First-principles data

compound & symmetry & case & functional & remark & result \\
\hline
Cs2NaErCl6 & Fm-3m & Mg on Er's site & r2SCAN+rVV10 with HSE06 band edges & further charges may be stable & zero-phonon line energy E$_{ZPL}$ for capture of an electron by the defect with charge 0 4.68 eV; relaxation energy E$_{rel}$ (electron capture, initial charge 0) 1.77 eV; mean phonon energy of the q → q − 1 electron-capture transition with q = 0 28 meV; lower bound on the Huang–Rhys factor S for electron capture in charge state 0 62.5; classical barrier for nonradiative electron capture in the 0 charge state 1.20 eV; E$_{em}$ (radiative e⁻ capture, initial charge 0) 2.91 eV \\
GaGeO$_3$ & P$\bar{3}$1m & nitrogen incorporated on the oxygen sublattice ($\mathrm{N_{O}}$) & r2SCAN with HSE06 band edges & - & 0–0 transition energy for hole capture starting from charge state -1 2.07 eV; structural relaxation energy after a defect of charge -1 captures a hole 0.94 eV; mean energy of the phonons coupled to hole capture by a centre of charge -1 52 meV; HR factor S, lower limit (h⁺ capture, charge state -1) 18.1; classical hole capture barrier (q = -1) 0.34 eV; peak photon energy emitted if hole capture by the -1 charge state is radiative 1.13 eV \\
zinc-blende cadmium telluride & F$\bar{4}$3m & ruthenium incorporated on the cadmium sublattice ($\mathrm{Ru_{Cd}}$) & r2SCAN+rVV10 with HSE06 band edges & - & zero-phonon line energy E$_{ZPL}$ for capture of an electron by the defect with charge +1 0.88 eV; relaxation energy E$_{rel}$ (electron capture, initial charge +1) 0.22 eV; mean phonon energy of the q → q − 1 electron-capture transition with q = +1 14 meV; lower bound on the Huang–Rhys factor S for electron capture in charge state +1 15.2; classical barrier for nonradiative electron capture in the +1 charge state 0.50 eV; E$_{em}$ (radiative e⁻ capture, initial charge +1) 0.66 eV \\
Y3AlO6 & Cmc21 & F on O's site, site 8b at 0.16 0.02 0.27 & r2SCAN with HSE06 band edges & further charges may be stable & 0–0 transition energy for hole capture starting from charge state 0 5.01 eV; structural relaxation energy after a defect of charge 0 captures a hole 1.34 eV; mean energy of the phonons coupled to hole capture by a centre of charge 0 60 meV; HR factor S, lower limit (h⁺ capture, charge state 0) 22.3; classical hole capture barrier (q = 0) 2.51 eV; peak photon energy emitted if hole capture by the 0 charge state is radiative 3.67 eV \\
Al$_4$Ba$_3$O$_9$ & P$\bar{1}$ & potassium incorporated on the barium sublattice ($\mathrm{K_{Ba}}$), Wyckoff site 2i, x = 0.3, y = 0.22, z = 0.46 & r2SCAN with HSE06 band edges & further charges may be stable & zero-phonon line energy E$_{ZPL}$ for capture of an electron by the defect with charge 0 3.76 eV; relaxation energy E$_{rel}$ (electron capture, initial charge 0) 1.14 eV; mean phonon energy of the q → q − 1 electron-capture transition with q = 0 57 meV; lower bound on the Huang–Rhys factor S for electron capture in charge state 0 20.2; classical barrier for nonradiative electron capture in the 0 charge state 1.50 eV; E$_{em}$ (radiative e⁻ capture, initial charge 0) 2.62 eV \\
LiNbO3-type zinc metastannate & - & aluminum incorporated on the tin sublattice ($\mathrm{Al_{Sn}}$) & r2SCAN with HSE06 band edges & - & zero-phonon line energy E$_{ZPL}$ for capture of an electron by the defect with charge 0 2.18 eV; relaxation energy E$_{rel}$ (electron capture, initial charge 0) 1.06 eV; mean phonon energy of the q → q − 1 electron-capture transition with q = 0 51 meV; lower bound on the Huang–Rhys factor S for electron capture in charge state 0 20.7; classical barrier for nonradiative electron capture in the 0 charge state 0.30 eV; E$_{em}$ (radiative e⁻ capture, initial charge 0) 1.12 eV \\
ZnBr2 & I41/acd & Se on Br's site, site 32g at 0.01 -0.0 0.88 & r2SCAN+rVV10 with HSE06 band edges & - & 0–0 transition energy for hole capture starting from charge state -1 2.37 eV; structural relaxation energy after a defect of charge -1 captures a hole 0.43 eV; mean energy of the phonons coupled to hole capture by a centre of charge -1 26 meV; HR factor S, lower limit (h⁺ capture, charge state -1) 16.6; classical hole capture barrier (q = -1) 2.19 eV; peak photon energy emitted if hole capture by the -1 charge state is radiative 1.94 eV \\
PZT 80/20 (Pb$_5$Zr$_4$TiO$_{15}$) & Cm & bismuth incorporated on the lead sublattice ($\mathrm{Bi_{Pb}}$), Wyckoff position 2a (-0.0, 0, 0.41) & r2SCAN with HSE06 band edges & - & 0–0 transition energy for hole capture starting from charge state -3 3.12 eV; structural relaxation energy after a defect of charge -3 captures a hole 0.87 eV; mean energy of the phonons coupled to hole capture by a centre of charge -3 41 meV; classical hole capture barrier (q = -3) 1.47 eV; peak photon energy emitted if hole capture by the -3 charge state is radiative 2.26 eV; luminescence band width at room temperature for capture of a hole by the defect with charge -3 0.55 eV \\
BaCa2(CO3)2F2 & Cmcm & S on F's site & r2SCAN with HSE06 band edges & - & zero-phonon line energy E$_{ZPL}$ for capture of an electron by the defect with charge 0 3.70 eV; relaxation energy E$_{rel}$ (electron capture, initial charge 0) 1.16 eV; mean phonon energy of the q → q − 1 electron-capture transition with q = 0 55 meV; lower bound on the Huang–Rhys factor S for electron capture in charge state 0 20.9; classical barrier for nonradiative electron capture in the 0 charge state 1.39 eV; E$_{em}$ (radiative e⁻ capture, initial charge 0) 2.54 eV \\
potassium lanthanum sulfide (KLaS$_2$) & R$\bar{3}$m & sulfur vacancy defect ($\mathrm{Vac_{S}}$) & r2SCAN+rVV10 with HSE06 band edges & further charges may be stable & 0–0 transition energy for hole capture starting from charge state +1 2.02 eV; structural relaxation energy after a defect of charge +1 captures a hole 0.67 eV; mean energy of the phonons coupled to hole capture by a centre of charge +1 23 meV; HR factor S, lower limit (h⁺ capture, charge state +1) 29.4; classical hole capture barrier (q = +1) 0.69 eV; peak photon energy emitted if hole capture by the +1 charge state is radiative 1.36 eV \\
Pb$_6$B$_{10}$O$_{21}$ & P$\bar{1}$ & bismuth incorporated on the lead sublattice ($\mathrm{Bi_{Pb}}$), Wyckoff site 2i, x = 0.24, y = 0.26, z = 0.06 & r2SCAN with HSE06 band edges & further charges may be stable & 0–0 transition energy for hole capture starting from charge state 0 3.09 eV; structural relaxation energy after a defect of charge 0 captures a hole 1.51 eV; mean energy of the phonons coupled to hole capture by a centre of charge 0 54 meV; HR factor S, lower limit (h⁺ capture, charge state 0) 28.1; classical hole capture barrier (q = 0) 0.42 eV; peak photon energy emitted if hole capture by the 0 charge state is radiative 1.59 eV \\
Be$_2$GeSiP$_4$ & I$\bar{4}$ & arsenic incorporated on the silicon sublattice ($\mathrm{As_{Si}}$) & r2SCAN with HSE06 band edges & - & 0–0 transition energy for hole capture starting from charge state 0 1.41 eV; structural relaxation energy after a defect of charge 0 captures a hole 0.18 eV; mean energy of the phonons coupled to hole capture by a centre of charge 0 42 meV; HR factor S, lower limit (h⁺ capture, charge state 0) 4.2; classical hole capture barrier (q = 0) 2.14 eV; peak photon energy emitted if hole capture by the 0 charge state is radiative 1.23 eV \\
Zn2TiO4 & P4322 & Ti vacancy & r2SCAN with HSE06 band edges & further charges may be stable & 0–0 transition energy for hole capture starting from charge state -4 2.16 eV; structural relaxation energy after a defect of charge -4 captures a hole 0.54 eV; mean energy of the phonons coupled to hole capture by a centre of charge -4 48 meV; HR factor S, lower limit (h⁺ capture, charge state -4) 11.3; classical hole capture barrier (q = -4) 1.21 eV; peak photon energy emitted if hole capture by the -4 charge state is radiative 1.62 eV \\
titanium dioxide-II & - & hydrogen interstitial defect ($\mathrm{H_{i}}$) & r2SCAN with HSE06 band edges & further charges may be stable & 0–0 transition energy for hole capture starting from charge state 0 3.76 eV; structural relaxation energy after a defect of charge 0 captures a hole 0.67 eV; mean energy of the phonons coupled to hole capture by a centre of charge 0 82 meV; HR factor S, lower limit (h⁺ capture, charge state 0) 8.2; classical hole capture barrier (q = 0) 3.54 eV; peak photon energy emitted if hole capture by the 0 charge state is radiative 3.09 eV \\
Rb4Mg3H10 & Cmce & Sc on Mg's site, site 8f at 0 0.12 0.84 & r2SCAN with HSE06 band edges & - & 0–0 transition energy for hole capture starting from charge state 0 2.86 eV; structural relaxation energy after a defect of charge 0 captures a hole 0.71 eV; mean energy of the phonons coupled to hole capture by a centre of charge 0 123 meV; classical hole capture barrier (q = 0) 1.61 eV; peak photon energy emitted if hole capture by the 0 charge state is radiative 2.15 eV; luminescence band width at room temperature for capture of a hole by the defect with charge 0 0.71 eV \\
Ba2Mg(BO3)2 & R-3m & Li on Mg's site & r2SCAN with HSE06 band edges & further charges may be stable & zero-phonon line energy E$_{ZPL}$ for capture of an electron by the defect with charge 0 5.65 eV; relaxation energy E$_{rel}$ (electron capture, initial charge 0) 1.20 eV; mean phonon energy of the q → q − 1 electron-capture transition with q = 0 79 meV; lower bound on the Huang–Rhys factor S for electron capture in charge state 0 15.3; classical barrier for nonradiative electron capture in the 0 charge state 4.13 eV; E$_{em}$ (radiative e⁻ capture, initial charge 0) 4.45 eV \\